{"formula": "GaN", "case": "(Fe_{Ga} + Sc_{Ga}) complex, charge 0, spin 5/2, about C1 symmetry, nucleus: Ga with 4 N at 1.93 to 1.96 Å, 3.24 Å from the atom with the most spin", "xc": "HSE06 hybrid DFT", "remark": "the isotropic part lacks core polarization", "principal ⁶⁹Ga hyperfine value (smallest in size) [MHz]": 6.31, "principal ⁶⁹Ga hyperfine value (middle in size) [MHz]": 7.00, "principal ⁶⁹Ga hyperfine value (largest in size) [MHz]": 9.58}
{"formula": "β-Ga2O3", "sg": "C2/m", "case": "(In_{Ga} + O_{i}) complex, charge -1, spin 1/2, on the Ga site with 6 O at a mean 2.00 Å, about C1 symmetry, nucleus: Ga with 6 O at 1.92 to 2.13 Å, 2.68 Å from the atom with the most spin", "xc": "HSE06 hybrid DFT", "remark": "this charge is never the stable one; the isotropic part lacks core polarization", "principal ⁶⁹Ga hyperfine value (smallest in size) [MHz]": -18.9, "principal ⁶⁹Ga hyperfine value (middle in size) [MHz]": -19.3, "principal ⁶⁹Ga hyperfine value (largest in size) [MHz]": -20.5}
{"formula": "GaAs", "case": "(C_{As} + V_{As}) complex, charge +1, spin 1/2, about Cs symmetry, nucleus: Ga with 1 C at 1.98 Å and 2 As at 2.46 Å, 4.74 Å from the atom with the most spin", "xc": "HSE06 hybrid DFT", "remark": "this charge is never the stable one; the isotropic part lacks core polarization", "principal ⁶⁹Ga hyperfine value (smallest in size) [MHz]": 23.0, "principal ⁶⁹Ga hyperfine value (middle in size) [MHz]": 23.2, "principal ⁶⁹Ga hyperfine value (largest in size) [MHz]": 33.5}
{"formula": "cubic In2O3", "case": "(Ga_{In} + Mo_{In}) complex, charge +2, spin 1/2, on the In site with 6 O at a mean 2.19 Å and the In site with 6 O at a mean 2.19 Å, about C1 symmetry, nucleus: Ga with 5 O at 1.89 to 2.10 Å, part of the defect, 3.51 Å from the atom with the most spin", "xc": "HSE06 hybrid DFT", "remark": "the isotropic part lacks core polarization", "principal ⁶⁹Ga hyperfine value (smallest in size) [MHz]": 12.2, "principal ⁶⁹Ga hyperfine value (middle in size) [MHz]": 12.3, "principal ⁶⁹Ga hyperfine value (largest in size) [MHz]": 13.9}